First-principles data

According to RPBE, Li3SnGe2 [Cmcm] (compare: mixture) has a bandgap computed using the RPBE functional of 0.00 eV.